When a V_O complex with 2 N replacing 2 neighboring O, near the a-Al2O3/a-InGaZnO4 interface (depth in a-InGaZnO4 = 6.4 Å, relative to interface 1) is calculated with HISS (remark: one site in one model; a metastable level in HSE06; includes a wider rearrangement of the stack; the same calculation in HSE06 missed its lab check), the defect level (+1/0) above E_V of a-InGaZnO4 is 1.86 eV. When an O vacancy near the interface of amorphous SiO2 on amorphous InGaZnO4 (1.2 Å into the amorphous InGaZnO4 from interface 2, at a site bonded to 3 In) is calculated with r²SCAN (remark: one site in one model; one charge is only metastable; the glass itself may hold the carrier; includes a wider rearrangement of the stack; not converged with the cell's size; a lower structure may be missing; the same calculation in HSE06 missed its lab check), the defect level (+2/+1) above E_V of a-InGaZnO4 is 1.67 eV. When near-interfacial H_i defect in an a-HfO2/a-InGaZnO4 stack (1.3 Å inside a-HfO2 from interface 1, coordinated by 1 O (q = +1) or 2 Hf (q = -1)) is calculated with TASK (remark: one site in one model; one charge is only metastable; includes a wider rearrangement of the stack; its depth differs with its charge; the same calculation in HSE06 missed its lab check), the defect level (+1/-1) above E_V of a-InGaZnO4 is 3.05 eV.